Calculations on orthorhombic MoWSi4 (space group No. 65) with DFT (PBE) yield a WSi2–MoSi2 mixing energy (I4/mmm endmembers as reference) of -1.622 meV per atom, a Poisson's ratio (Voigt–Reuss–Hill average) of 0.162, a longitudinal sound velocity v_l (polycrystalline) of 7.591 km/s, a v_t (polycrystal) of 4.821 km/s and an elastic Debye temperature θ_D of 660.7 K.